When a N–vacancy defect pair (NO–VO) in InGaZnO4 (space group #10) (ordered rows of Ga and Zn, defect charge -1, C1 point symmetry) is calculated with r2SCAN meta-GGA, the average N–Ga bond length over 2 bonds to the defect N is 1.880 angstrom and the total spin moment m_spin is 0 Bohr magnetons.